Calculated properties

Q: What does r2SCAN with HSE06's shift give for non-crystalline Si27.6Mg12.4O45N15 (remark: a learned potential made the glass)?
A: The calculated Tauc gap is 5.21 eV and the refractive index at 633 nm is 1.681.

Q: What does r2SCAN+rVV10 give for non-crystalline Ti-Hf-Zr-Nb-O (cation ratio Ti:Hf:Zr:Nb = 39:31:19:11) (remark: a learned potential made the glass)?
A: The density is 6.091 g/cm³, the Young's modulus is 129 GPa, the mean coordination of the cations is 6.14, the mean bond length is 2.040 Å and the formation energy is -3.44 eV/atom.

Task: estimate the r2SCAN+D3 result for amorphous As24Ge11.5Se38.7S25.8 (remark: a learned potential made the glass).
Answer: formation energy -0.112 eV/atom

Q: What does r2SCAN+rVV10 give for non-crystalline IZO (Zn:In = 68:32) (remark: a learned potential made the glass)?
A: The density is 6.110 g/cm³, the Young's modulus is 96.4 GPa, the mean coordination of the cations is 4.59, the mean bond length is 2.052 Å and the formation energy is -1.61 eV/atom.

Task: estimate the r2SCAN with HSE06's shift result for amorphous Si64Ge27B9 oxide (remark: a learned potential made the glass).
Answer: calculated Tauc gap 6.08 eV and refractive index at 633 nm 1.498

Q: What does r2SCAN give for amorphous Ni50W33B17 (remark: a learned potential made the glass)?
A: The density is 13.20 g/cm³, the mean coordination is 12.0, the mean bond length is 2.528 Å and the formation energy is 0.0477 eV/atom.

Task: estimate the r2SCAN with HSE06's shift result for amorphous Ge33Si17Se30Te20 (remark: a learned potential made the glass; this method failed a lab check: Tauc gap, between like materials).
Answer: calculated Tauc gap 0.883 eV

Q: What does r2SCAN with HSE06's shift give for non-crystalline phosphorus-tellurium-selenium (5 at.% P, 50 at.% Te and 45 at.% Se) (remark: a learned potential made the glass; this method failed a lab check: Tauc gap, between like materials)?
A: The calculated Tauc gap is 0.556 eV.

Q: What does r2SCAN with HSE06's shift give for amorphous P15S60Se25 (remark: a learned potential made the glass)?
A: The refractive index at 1550 nm is 2.248.

Q: What does r2SCAN+D3 give for non-crystalline gallium-germanium-sulfur (15 at.% Ga, 25 at.% Ge and 60 at.% S) (remark: a learned potential made the glass)?
A: The calculated gap without tail states is 2.20 eV.

Q: What does r2SCAN with HSE06's shift give for non-crystalline indium-germanium-tellurium-selenium (11 at.% In, 23 at.% Ge, 39 at.% Te and 27 at.% Se) (remark: a learned potential made the glass; this method failed a lab check: Tauc gap, between like materials)?
A: The calculated Tauc gap is 0.843 eV.

Task: estimate the r2SCAN result for amorphous Si66La26B8 oxide (remark: a learned potential made the glass).
Answer: static dielectric constant 8.45

Q: What does r2SCAN+rVV10 give for non-crystalline silicon-nitrogen-oxygen-hydrogen (30 at.% Si, 17 at.% N, 10 at.% O and 43 at.% H, mass density 2.040 g cm⁻³) (remark: a learned potential made the glass)?
A: The Young's modulus is 56.2 GPa, the mean bond length is 1.736 Å, the formation energy is -0.764 eV/atom and the pressure is 2.6 GPa.

Task: estimate the r2SCAN+rVV10 result for non-crystalline Zn-Ge-Sn-O (cation ratio Zn:Ge:Sn = 53:30:17) (remark: a learned potential made the glass).
Answer: density 5.369 g/cm³, Young's modulus 90.4 GPa, mean coordination of the cations 4.65, mean bond length 1.945 Å and formation energy -1.68 eV/atom

Task: estimate the HSE06 result for non-crystalline arsenic-antimony-sulfur (29 at.% As, 11 at.% Sb and 60 at.% S) (remark: a learned potential made the glass).
Answer: calculated gap without tail states 2.64 eV

Task: estimate the r2SCAN+rVV10 result for non-crystalline SiC0.933N1.4 (mass density 3.227 g cm⁻³) (remark: a learned potential made the glass).
Answer: Young's modulus 301 GPa, mean coordination 3.42, mean bond length 1.662 Å, formation energy -0.415 eV/atom and pressure 10 GPa

Q: What does r2SCAN give for amorphous zirconium-titanium-silicon-phosphorus (51 at.% Zr, 16 at.% Ti, 28 at.% Si and 5 at.% P) (remark: a learned potential made the glass)?
A: The density is 5.554 g/cm³, the mean coordination is 11.9, the mean bond length is 3.006 Å and the formation energy is -0.588 eV/atom.

Q: What does r2SCAN give for non-crystalline Zn-Si-W-Sn-O (cation ratio Zn:Si:W:Sn = 40:30:20:10) (remark: a learned potential made the glass)?
A: The static dielectric constant is 10.0.

Task: estimate the r2SCAN with HSE06's shift result for non-crystalline boron-carbon-nitrogen (5 at.% B, 90 at.% C and 5 at.% N, mass density 3.268 g cm⁻³) (remark: a learned potential made the glass; this method failed a lab check: refractive index).
Answer: refractive index at 633 nm 2.610

Task: estimate the r2SCAN result for amorphous Ge32S38Te30 (remark: a learned potential made the glass).
Answer: static dielectric constant 13.2

Q: What does r2SCAN+rVV10 give for non-crystalline Ti-Bi-O (cation ratio Ti:Bi = 71:29) (remark: a learned potential made the glass)?
A: The density is 5.648 g/cm³, the Young's modulus is 93.9 GPa, the mean coordination of the cations is 5.78, the mean bond length is 2.067 Å and the formation energy is -2.82 eV/atom.

Task: estimate the r2SCAN result for amorphous Zn55Ge30In15 oxide (remark: a learned potential made the glass).
Answer: static dielectric constant 10.7

Task: estimate the r2SCAN with HSE06's shift result for non-crystalline arsenic-antimony-tellurium-selenium (46 at.% As, 24 at.% Sb, 25 at.% Te and 5 at.% Se) (remark: a learned potential made the glass; this method failed a lab check: Tauc gap, between like materials).
Answer: calculated Tauc gap 0.573 eV

Q: What does a learned potential give for non-crystalline Mg-Al-Ta-Si-O (cation ratio Mg:Al:Ta:Si = 41:35:17:7)?
A: The density is 4.173 g/cm³, the number density is 82.50 atoms/nm³ and the mean coordination of the cations is 4.804.